With r²SCAN with HSE06 band edges, we obtain for a chlorine dopant on an oxygen site in ceria (ceric oxide) (chemical potentials referenced to the elemental phases) (remark: not checked against measurements) a formation energy with the Fermi level at midgap of 2.48 eV and a lowest-formation-energy charge state at midgap of 1 e. Calculations on a gallium dopant on a magnesium site in rutile magnesium difluoride (chemical potentials referenced to the elemental phases) with rev-vdW-DF2 with HSE06 band edges (remark: not checked against measurements) yield a formation energy with the Fermi level at midgap of 3.44 eV and a lowest-formation-energy charge state at midgap of 1 e. With r²SCAN with HSE06 band edges, we obtain for interstitial Mg in CuAu-ordered GaAlAs2 (P-4m2) (an ordered alloy, with the pure elements as reservoirs) (remark: a lower state may be missing; not checked against measurements) a formation energy with the Fermi level at midgap of 1.28 eV and a lowest-formation-energy charge state at midgap of 2 e. Calculations on a chlorine dopant on an oxygen site in tungstia (P2_1/c) (Wyckoff site 4e with 2 W neighbors at an average distance of 1.97 Å, chemical potentials set to those of the pure elements) with rev-vdW-DF2 with HSE06 band edges (remark: not converged with the cell's size; not checked against measurements) yield a formation energy with the Fermi level at midgap of 0.93 eV and a lowest-formation-energy charge state at midgap of 1 e. Calculations on a copper dopant on an aluminum site in magnesium aluminium oxide spinel (Fd-3m) (chemical potentials referenced to the elemental phases) with r²SCAN with HSE06 band edges (remark: not checked against measurements) yield a formation energy with the Fermi level at midgap of 6.79 eV and a lowest-formation-energy charge state at midgap of -1 e. With DFT-HSE06, we obtain for a hafnium dopant on a boron site in Al7BN8 (Cm) (chemically ordered alloy, elemental reservoirs (Δμi = 0 for all species)) (remark: a lower state may be missing; a hybrid suits this metal reservoir poorly; not checked against measurements) a formation energy with the Fermi level at midgap of -2.56 eV, a lowest-formation-energy charge state at midgap of 1 e, an E_form at the VBM (q = +1) of -5.09 eV and an E_form at the VBM (q = -1) of 3.96 eV. Calculations on a ruthenium interstitial defect in ordered Sc0.125Al0.875N (Cm) (chemically ordered alloy, elemental reservoirs (Δμi = 0 for all species)) with DFT-HSE06 (remark: a lower state may be missing; a hybrid suits this metal reservoir poorly; not checked against measurements) yield a formation energy with the Fermi level at midgap of 5.54 eV, a lowest-formation-energy charge state at midgap of 2 e, an E_form at the VBM (q = +3) of -0.81 eV, an E_form at the VBM (q = +2) of 0.17 eV, an E_form at the VBM (q = +1) of 3.43 eV and an E_form at the VBM (q = 0) of 7.01 eV. With r²SCAN with HSE06 band edges, we obtain for interstitial Pt in anatase TiO2 (I41/amd) (with the pure elements as reservoirs) (remark: a lower state may be missing; not checked against measurements) a formation energy with the Fermi level at midgap of 1.04 eV and a lowest-formation-energy charge state at midgap of 2 e. Calculations on N on Si's site in β-MoSi2 (P6222) (with the pure elements as reservoirs) with rev-vdW-DF2 with HSE06 band edges (remark: an unsure finite-size correction; not checked against measurements) yield a formation energy with the Fermi level at midgap of 1.81 eV and a lowest-formation-energy charge state at midgap of -5 e. Calculations on a silicon interstitial defect in germanium (chemical potentials referenced to the elemental phases) with rev-vdW-DF2 with HSE06 band edges (remark: an unsure finite-size correction; a lower state may be missing; not checked against measurements) yield a formation energy with the Fermi level at midgap of 3.46 eV and a lowest-formation-energy charge state at midgap of 0.00 e. With DFT-HSE06, we obtain for Co on Sn's site in α-SnO (P4/nmm) (with the pure elements as reservoirs) (remark: an unsure finite-size correction; a hybrid suits this metal reservoir poorly; not checked against measurements) a formation energy with the Fermi level at midgap of -0.02 eV, a lowest-formation-energy charge state at midgap of 0.00 e and an E_form at the VBM (q = 0) of -0.02 eV. With r²SCAN+rVV10 with HSE06 band edges, we obtain for a copper interstitial defect in alpha-germanium(II) telluride (R3m) (chemical potentials referenced to the elemental phases) (remark: a lower state may be missing; not checked against measurements) a formation energy with the Fermi level at midgap of 1.10 eV and a lowest-formation-energy charge state at midgap of 1 e.